Simulation summary

## Al(111) without adsorbates, recoil ejection of Al from the surface, kick 50° from the outward normal at a random open azimuth to the Al atom, which has 9 Al-Al bonds to the surface and is outermost, 0.83 nm² cell at 0 K, one trajectory after a recoil of 6.658 eV
r2SCAN molecular dynamics results
upward displacement of the Al atom at 12.02 fs: 0.53 Å
upward displacement of the Al atom at 24.18 fs: 1.07 Å
upward displacement of the Al atom at 34.03 fs: 1.55 Å
upward displacement of the Al atom at 44.16 fs: 2.04 Å
upward displacement of the Al atom at 54.9 fs: 2.53 Å
upward displacement of the Al atom at 68.57 fs: 3.07 Å